crystal & symmetry & case & observed & functional & formation energy [eV/atom] \\
\hline
CsSiPTe & P2₁/c & - & - & r²SCAN+rVV10 & -0.6 \\
GaCsGe₂O₆ & C222₁ & - & - & DFT (r2SCAN) & -1.9 \\
K4Ta4Si3O18 & P-43m & - & - & DFT (r2SCAN) & -2.9 \\
SnInSbO₆ & P312 & - & - & DFT (r2SCAN) & -1.7 \\
GaLuSeS & R3m & - & - & DFT (r2SCAN) & -1.4 \\
W₇Ba₅Na₄O₂₈ & P-4 & - & - & DFT (r2SCAN) & -2.7 \\
RhMgKF₆ & Pnma & - & - & rev-vdW-DF2 & -2.6 \\
SnTl₂Br₂F₄ & C2/m & - & - & r²SCAN+rVV10 & -1.9 \\
Tl5Se2 & R-3m & - & - & DFT-PBEsol & -0.2 \\
LaYAg & Pnma & - & - & DFT (r2SCAN) & -0.2 \\
PtPd₂H₂ & Cc & - & - & DFT (r2SCAN) & -0.1 \\
PbSn4SiO4(PO4)2 & Iba2 & - & - & r²SCAN+rVV10 & -2.1 \\
MnP-type VAs & Pnma & spin-unpolarized & - & DFT (r2SCAN) & -0.6 \\
BiPbHg & P-6m2 & - & - & DFT (r2SCAN) & 0.1 \\
V₅Cs₃O₁₄ & P31m & - & - & DFT (r2SCAN) & -2.6 \\
La2Ru2I & P63/mmc & - & - & DFT-PBEsol & -0.5 \\
LiNO₃ & R-3c & - & formation enthalpy = -483.1 kJ/mol (298 K) & r²SCAN+rVV10 & -1.1 \\
Pt₄VMg₃ & I4/mmm & - & - & DFT (r2SCAN) & -0.7 \\
half-Heusler NiMgSb & - & - & - & DFT-PBEsol & -0.4 \\
L12 ZnPt₃ & Pm-3m & - & - & DFT (r2SCAN) & -0.4 \\
NaMgHfH5 & P3m1 & - & - & DFT (r2SCAN) & -0.3 \\
cubic FeS₂ & - & - & formation enthalpy = -178.2 kJ/mol, or -0.6156 eV/atom (pyrite, 298 K) & r²SCAN+rVV10 & -0.6 \\
rock-salt SnSe & Fm-3m & - & SnSe (SOL-B): formation enthalpy = -22.6 kcal/mol, or -0.49 eV/atom (298 K) & DFT (r2SCAN) & -0.4 \\
GaCl & Cmcm & - & - & rev-vdW-DF2 & -0.9 \\
Sn₂CuNi & P6₃/mmc & - & - & DFT (r2SCAN) & -0.1 \\
Th₂KTe₆ & Amm2 & - & - & r²SCAN+rVV10 & -1.3 \\
LaBiO2Se & P4/mmm & - & - & r²SCAN+rVV10 & -2.2 \\
Sr3Mg3CuCd2 & P-62m & - & - & DFT (r2SCAN) & -0.2 \\
CoBaLiH₆ & R3m & - & - & DFT (r2SCAN) & -0.4 \\
alpha-WP₂ & - & - & - & DFT (r2SCAN) & -0.4 \\
Ga₂InAsP₂ & Imm2 & - & - & r²SCAN+rVV10 & -0.4 \\
ZnCuNaTe₂ & I-4m2 & - & - & r²SCAN+rVV10 & -0.5 \\